PBEsol+DMFT run on Cr2 Ta3 in I4/mmm finished: theoretical band gap = 0.00 eV
HSE06+D3(BJ) run on Sn3S5Se in P3m1 finished: theoretical smallest direct gap = 0.766 eV
DFT-r2SCAN run on Zn4Hf3SnO12 in P-1 finished: mean electronic relative permittivity = 4.534, long-wavelength refractive index (mean over directions) = 2.129
DFT-HSE06 run on In3 Pd2 in P-3m1 finished: volume = 20.0 Å³ per atom
rSCAN run on ordered Ga0.2Al0.8N in I4/m, +1.5% uniaxial deformation along [001], cell otherwise fixed finished: theoretical smallest direct gap = 4.345 eV
HISS run on Rb3Cr3Se2S4 in P1 finished: volume = 22.5 Å³ per atom
B1WC run on ordered Rb0.5K0.5O in C2/c, +1.5% uniaxial strain parallel to [001] finished: theoretical band gap = 3.61 eV
TASK run on Ca1 S3 Sr1 Zn1 in C2/c finished: hole mass (harmonic mean over directions) = 0.787 m_e